When a neutral Ga atom on Al's site in H-covered AlN(0001) (H on three top atoms in four, 1.00 nm² cell) is calculated with r2SCAN+rVV10, the mean length of the Ga atom's bonds to the host (in the top atomic layer (a covered site)) is 1.99 Å, the mean length of the Ga atom's bonds to the host (in the top atomic layer (a threefold site)) is 1.88 Å, the mean length of the Ga atom's bonds to the host (in the third atomic layer) is 1.95 Å and the mean length of the Ga atom's bonds to the host (in the fifth atomic layer) is 1.95 Å.
We ran r2SCAN+rVV10 on a neutral Ga atom on Ge's site in unpassivated, adsorbate-free Ge(001) surface, 2×1 (1.28 nm² surface cell) and found that its average Ga–host bond length in the topmost atomic layer is 2.50 Å, its avg. Ga-host bond length (Ga in atomic layer 2) is 2.46 Å, its mean length of the Ga atom's bonds to the host (in the third atomic layer (between the dimer rows)) is 2.46 Å, its mean length of the Ga atom's bonds to the host (in the third atomic layer (under a dimer row)) is 2.49 Å, its mean length of the Ga atom's bonds to the host (in the fourth atomic layer (between the dimer rows)) is 2.45 Å and its mean length of the Ga atom's bonds to the host (in the fourth atomic layer (under a dimer row)) is 2.43 Å.